formula & case & theory & calculated minimum direct band gap [eV] \\
\hline
Al₂GaAs₃ & slab model of the (100) surface, approx. thickness: 8 Å, orientation: {110} (parent cubic basis), substitution: P for outermost As & r²SCAN & 1.921 \\